Calculations on LaTaCuSi in Cmmm with r²SCAN yield a density of 8.38 g/cm³, a formation energy with respect to competing phases of 92 meV atom⁻¹, an E_coh per atom of 5.55 eV/atom and a DOS(EF) of 0.64 per eV per atom.
Calculations on TaNbGe2As6 in C2/m with r2SCAN+rVV10 yield a density of 7.58 g/cm³, a formation energy with respect to competing phases of 101 meV atom⁻¹, an E_coh per atom of 4.44 eV/atom and a DOS(EF) of 0.18 per eV per atom.
Calculations on MgSb2S4 in C2/m with r2SCAN+rVV10 yield a density of 3.91 g/cm³, a formation energy with respect to competing phases of 0 meV atom⁻¹ and an E_coh per atom of 3.53 eV/atom.
With r²SCAN, we obtain for Pd2Si in P-62m a density of 9.45 g/cm³, a formation energy with respect to competing phases of -102 meV atom⁻¹, an E_coh per atom of 4.97 eV/atom and a DOS(EF) of 0.19 per eV per atom. In experiments on Pd2Si (P-62m), the density is 9.46 g/cm³ (hexagonal, large cell).
Calculations on CrSi2O5 in C2/m with r2SCAN+U yield a density of 2.60 g/cm³ and a formation energy with respect to competing phases of 64 meV atom⁻¹.
With r2SCAN+rVV10, we obtain for MoNi2ZnP3 in Pm a density of 6.42 g/cm³, a formation energy with respect to competing phases of 123 meV atom⁻¹, an E_coh per atom of 4.43 eV/atom and a DOS(EF) of 0.28 per eV per atom.
With r²SCAN, we obtain for Y8Si in P21/c (no spin) a density of 4.33 g/cm³, an E_coh per atom of 4.33 eV/atom and a DOS(EF) of 1.774 per eV per atom.
Calculations on Bi2PoTe2 in C2/m with r2SCAN+rVV10 yield a density of 8.25 g/cm³, a formation energy with respect to competing phases of -2 meV atom⁻¹ and an E_coh per atom of 2.75 eV/atom.
Calculations on CoAl2Se4 in P21/m with r2SCAN+rVV10 yield a density of 4.50 g/cm³ and a formation energy with respect to competing phases of 14 meV atom⁻¹.
With r2SCAN+rVV10, we obtain for Mg2NiP2 in C2/m a density of 3.68 g/cm³, a formation energy with respect to competing phases of 160 meV atom⁻¹, an E_coh per atom of 3.68 eV/atom and a DOS(EF) of 0.36 per eV per atom.
With r²SCAN, we obtain for Be12Sb4O21 in Cmc21 a density of 4.53 g/cm³, a formation energy with respect to competing phases of -9 meV atom⁻¹ and an E_coh per atom of 5.54 eV/atom.
With r²SCAN, we obtain for Fe5Co2Al7 in Cmmm a density of 5.69 g/cm³, a formation energy with respect to competing phases of 37 meV atom⁻¹, an E_coh per atom of 4.43 eV/atom and a DOS(EF) of 0.21 per eV per atom.
Calculations on Nb5Co3 in Im-3m with GGA-PBEsol yield a density of 8.95 g/cm³, a formation energy with respect to competing phases of 183 meV atom⁻¹ and a DOS(EF) of 0.75 per eV per atom.
With r²SCAN, we obtain for Cs9(CN)2I7 in P-3 a density of 4.18 g/cm³ and an E_coh per atom of 3.33 eV/atom.
With r²SCAN, we obtain for PtSe in R-3m a density of 11.23 g/cm³, a formation energy with respect to competing phases of 64 meV atom⁻¹, an E_coh per atom of 4.44 eV/atom and a DOS(EF) of 0.51 per eV per atom.
Calculations on RuPoBr6 in P-31c with r2SCAN+rVV10 yield a density of 5.40 g/cm³, a formation energy with respect to competing phases of 34 meV atom⁻¹ and an E_coh per atom of 2.68 eV/atom.
With r²SCAN, we obtain for TaNb2O5 in R-3m a density of 7.49 g/cm³, a formation energy with respect to competing phases of 373 meV atom⁻¹, an E_coh per atom of 6.73 eV/atom and a DOS(EF) of 0.28 per eV per atom.
Calculations on Zr2CuSi in Pnma with r²SCAN yield a density of 6.50 g/cm³, a formation energy with respect to competing phases of 57 meV atom⁻¹, an E_coh per atom of 5.58 eV/atom and a DOS(EF) of 0.49 per eV per atom.
Calculations on Sb4As2Te3 in P-3m1 with r2SCAN+D4 yield a density of 6.36 g/cm³, a formation energy with respect to competing phases of 36 meV atom⁻¹ and a DOS(EF) of 0.06 per eV per atom.
With r2SCAN+U, we obtain for Ni2FeF7 in C2221 a density of 4.50 g/cm³ and a formation energy with respect to competing phases of 31 meV atom⁻¹.
With r2SCAN+U, we obtain for Mn3SiO8 in C2/m a density of 5.00 g/cm³ and a formation energy with respect to competing phases of 43 meV atom⁻¹.
Calculations on AgTiNbO5 in P21/c with r²SCAN yield a density of 4.98 g/cm³, a formation energy with respect to competing phases of 12 meV atom⁻¹ and an E_coh per atom of 6.07 eV/atom.
Calculations on NiCr2S4 in C2/m with r²SCAN yield a density of 4.28 g/cm³ and a formation energy with respect to competing phases of 11 meV atom⁻¹.
Calculations on Pd2AuGaO5 in P21/m with r²SCAN yield a density of 8.36 g/cm³, a formation energy with respect to competing phases of 37 meV atom⁻¹ and an E_coh per atom of 4.04 eV/atom.